First-principles data

Ag1 Pt1 Sr6 (R-3)
functional: MACE-MPA-0 (machine-learned potential)
mixing energy relative to Sr3Pt and Sr3Ag in the R-3c structure: -9.059 meV atom⁻¹